Simulation summary

With rev-vdW-DF2, we obtain for an overlayer of CHC on Al-terminated Ni2Al3(10-11) (1.21 nm² cell) a work function of the adsorbate-covered surface at 4.1 per nm² of 4.17 eV, a mean net charge per adsorbate from Bader analysis, coverage 4.1 per nm² of -2.34 e, a work function of the adsorbate-covered surface at 5.8 per nm² of 3.98 eV, a mean net charge per adsorbate from Bader analysis, coverage 5.8 per nm² of -1.95 e, a work function of the adsorbate-covered surface at 6.6 per nm² of 3.89 eV and a mean net charge per adsorbate from Bader analysis, coverage 6.6 per nm² of -1.82 e.
With optB88-vdW//rev-vdW-DF2, we obtain for the bond scission of adsorbed CHCHNCH that gives CHCHN* and CH* on the Al-terminated (100) surface of NiAl (remark: not checked against measurements) a ΔE_rxn (species adsorbed separately) of -1.24 eV.
With HSE06 at r2SCAN's lattice, we obtain for the (Si_Ga + Sc_Ga) complex in gallium(III) nitride (charge +1, C1 symmetry) a mean separation of the defect's silicon atom from 4 neighbouring nitrogen atoms of 1.776 Å.
With LAK on r2SCAN geometries, we obtain for an In atom (bonded to 5 O; 3.95 Å from the defect) at an O vacancy with one H 3.8 Å away (charge -1; as H on metal; the missing O was bonded to 3 In; the metals nearest to the vacant site are In at 1.8 Å, In at 1.9 Å, In at 2.2 Å, In at 3.5 Å and In at 3.5 Å) in In2O3 (amorphous) (remark: such values missed their lab check, which had only other elements; a learned potential made the glass; it may ionize in a larger cell; metals trap two of the electrons, and in HSE06 such forms are almost never as stable as charge +1) a nuclear quadrupole interaction constant C_Q(¹¹⁵In) of 224 MHz.
Calculations on Na_Al in ordered Ga0.25Al0.75P (space group #215) (an ordered alloy) with r2SCAN with HSE06 band edges + a polaron self-interaction correction (remark: may be too deep) yield a (2-/-) defect level above the top of the valence band of 1.24 eV and a (2-/-) defect level below the bottom of the conduction band of 1.06 eV.
With r2SCAN+rVV10, we obtain for the 10-cation-layer free-standing (001) slab of α-PbO2-structured SnO2 (Pbcn) (indexed on a 4.7 × 5.7 × 5.2 Å cell, bare) (remark: not checked against measurements) a specific surface energy (mean of both faces) of 1.9 J/m^2, an energy relative to bulk rutile (P42/mnm) of 361.5 meV per cation, an energy of the bulk counterpart above bulk rutile (P42/mnm) of 41.3 meV per cation and a size of the vacuum-level shift from one face to the other of 0.00 eV.
With r²SCAN, we obtain for N_O in tetragonal lead titanium oxide (on the 2c site with 2 Ti neighbours at a mean 1.97 Å) a nearest-neighbour N–O distance, charge state +5 of 1.27 Å and a nitrogen displacement from the lattice site in the +5 charge state of 1.99 Å.
With r2SCAN+rVV10, we obtain for Hf0.5Zr0.5O2:(Al,Mo) in the polar Pca2₁ phase, on 12.5% and 6.25% of cation sites respectively (stress-free, one quasi-random Hf13Zr13Al4Mo2O64 cell, uniform polarization reversal with the polar and spacer layers swapping roles) (remark: this method missed its lab check; another path to the same state is lower; real films switch at far lower fields) an intrinsic coercive field for forward switching, from the steepest slope of the energy path of 5.4 MV/cm and an Ec (intrinsic, max. path slope, backward) of 8.1 MV/cm.
Calculations on an O atom (bonded to 1 In, 1 Ga and 2 Zn; 3.82 Å from the defect) at interstitial H (charge +1; as a hydroxyl; nearest metals Zn at 2.2 Å, Zn at 2.6 Å, Ga at 2.7 Å, Ga at 2.8 Å and In at 2.9 Å) in In-Ga-Zn oxide (amorphous, 1:2:1 metal atomic ratio) with LAK on r2SCAN geometries (remark: such values missed their lab check; a learned potential made the glass) yield a NQCC C_Q for ¹⁷O of 1.11 MHz.
Calculations on a surface Zr atom (bonded to 6 O; 1.3 Å below the adsorbate-free surface's top heavy atom) beside intact adsorbed AlMe2Cl on hydroxylated monoclinic ZrO2(-111) surface (4.5 bridging OH/nm²) (coverage 0.75 per nm²) with r2SCAN ΔSCF on r2SCAN+rVV10 geometries (remark: its lab check passed, but had no case like this; partly dissociated, with a bond stretched by over 18%; a bond of the surface opens; less sure for a transition metal in a compound) yield a Zr 3d5/2 CLS relative to the substrate component of 0.44 eV, a ΔBE_initial(Zr 3d5/2) vs. substrate peak of 0.40 eV and a core-hole screening contribution to the Zr 3d5/2 BE shift relative to the substrate signal of 0.04 eV.
With r2SCAN+rVV10//rev-vdW-DF2, we obtain for the transfer of one oxygen atom from adsorbed IrO(acac) to the Ir(100) surface to leave adsorbed Ir(acac) (acac: acetylacetonate) (remark: the same calculation in rev-vdW-DF2 missed its lab check) an activation barrier relative to the adsorbed reactant of 0.76 eV.
Calculations on Se_N in beta-silicon nitride (space group #176) (2c (on the threefold axis) N site, charge -1, no free-carrier scattering, 1e20 defects/cm³, averaged over directions) with r2SCAN + T-matrix and Boltzmann transport (remark: this method missed its lab check on dopants that give free carriers; the defect's scattering is probably a little low; may not be converged in the phonon mesh; this method makes the pure crystal's conductivity far too high) yield a lattice thermal conductivity κL at 300 K including only the force-constant perturbation of the defect of 108 W/m·K.
With LAK on r2SCAN geometries, we obtain for a Ga atom (bonded to 4 O; 3.52 Å from the defect) at an O vacancy (charge +2; the missing O was bonded to 1 Ga and 3 Zn; nearest metals Zn at 2.3 Å, Zn at 2.4 Å, Zn at 2.7 Å, Ga at 3.0 Å and Ga at 3.5 Å) in amorphous oxide of Ga and Zn in the atomic ratio 1:2 (remark: such values missed their lab check; a learned potential made the glass) a C_Q (e²qQ/h) of ⁷¹Ga of 18.2 MHz.
Calculations on a Ga atom (bonded to 3 N at 1.92 to 1.93 Å; 2.0 Å from the defect's centre; 5.9 Å into the GaN from the interface at the Ga face (0001) of GaN) at an N vacancy (charge +1; 6.0 Å into the GaN from the interface at the N face (000-1) of GaN) in a stack of GaN/Si3N4 heterostructure formed on the polar surfaces of GaN with HSE06 ΔSCF (remark: atoms' shifts narrowly missed their lab check; one small model of the interface) yield a Ga 2p core-level shift relative to the mean binding energy inside defect-free GaN of 0.65 eV.
With r2SCAN on HSE06 geometries, we obtain for the (Zn_Al + Zn_Al) complex in alpha-aluminium oxide (space group #167) (charge -1, spin 1/2, about C1 symmetry, nucleus: O with 3 Al at 1.82 to 1.95 Å and 1 Zn at 2.15 Å, 2.78 Å from the atom with the most spin) (remark: HSE06, which gave the structure, may spread the hole too far) a ∫(ρ↑ − ρ↓) dV over the atom's Voronoi cell of 0.076 electrons.
With r²SCAN, we obtain for Pd interstitial migration in diniobium nitride (space group #162) a Q_Bader(Pd), lowest-energy state of -0.95 e, a m_Pd, lowest-energy state of 0 μ_B, a ΔV_rel (ground state) of 15.7 Å^3, a shortest Pd–Nb interatomic distance in the most stable configuration of 2.44 Å and a shortest Pd–N interatomic distance in the most stable configuration of 2.62 Å.